| Formula | Space group | Theory | Shear modulus [GPa] | Young's modulus [GPa] |
|---|---|---|---|---|
| monoclinic Ge₃O₈Ti | P2₁/c | DFT-r2SCAN | 139 | 352 |